Calculated properties

Hg2NTa3 (P4132, no. 213) was studied in DFT (r2SCAN), where its shear modulus equals 100 GPa and its Young's modulus equals 260 GPa.
AsScTe (P4/nmm, no. 129) was studied in r²SCAN+rVV10, where its bulk modulus equals 76 GPa.
Within DFT (r2SCAN), the (331) surface of C15 ZrMo2 (Fd-3m) is found to have a surface energy of 2.87 J/m2.
pyrochlore Ho2O7Pt2 was studied in DFT (r2SCAN), where its volume equals 11.9 Å³/atom.
the (130) Ba2F5 surface (Ibam, no. 72) was studied in r²SCAN+rVV10, where its surface energy equals 0.52 J/m2.
O6TaTlW (Ima2, no. 46) was studied in r²SCAN+rVV10, where its density-of-states mass of the electrons equals 3.05 mₑ, its density-of-states mass of the holes equals 11.01 mₑ, its electrons' least distance to the next band, among the states near their edge equals 0.07 eV, its electron mass in the lightest direction equals 1.75 mₑ, its electron mass in the heaviest direction equals 3.20 mₑ and its distance from the electrons' edge to the other spin's equals 0.00 eV.
Within r²SCAN+rVV10, without spin-orbit coupling, at 300 K, BiSc3S6 (Pnma) is found to have a density-of-states mass of the electrons of 3.05 mₑ and a density-of-states mass of the holes of 1.24 mₑ.
CdN2Si (Pna21, no. 33) was studied in DFT (r2SCAN), where its density equals 5.91 g/cm³, its energy above competing phases equals 17 meV/atom and its cohesive energy equals 4.55 eV/atom.
An interstitial B atom (B(i)) in Cd3SSe2 (Cc, no. 9) was studied in r²SCAN+rVV10 (remark: may include the filling of a band), where its binding energy of one added B atom equals -3.75 eV.
Within hybrid DFT (HSE06), TbTiTaO6 (Pna21) is found to have a volume of 11.7 Å³/atom.
Within DFT (r2SCAN), the (301) Ba11CdO16Sr4 surface (I4/mmm, no. 139) is found to have a surface energy of 0.53 J/m2.
the (110) cobalt(II) tellurite surface (Pnma, no. 62) was studied in r²SCAN+U+rVV10, where its surface energy equals 0.77 J/m2.
Ni9O10 (P-1, no. 2) was studied in r²SCAN+U, where its shear modulus equals 98 GPa and its Young's modulus equals 250 GPa.
Within DFT (r2SCAN), NaNi3O5 (Pnma) is found to have a density of 5.22 g/cm³, an energy above competing phases of 38 meV/atom and a cohesive energy of 4.46 eV/atom.
Lu2O7Ru2 (Fd-3m, no. 227) was studied in r²SCAN+U (remark: the magnetic order is undecided), where its largest atomic moment equals 1.28 μB and its magnetisation equals 0.00 T.
In on the vanadium site (In(V)) in ilmenite-type CuO3V (R-3, no. 148) was studied in r²SCAN, against HSE06's band edges, where its defect's deepest level, from the nearer band edge equals 0.31 eV.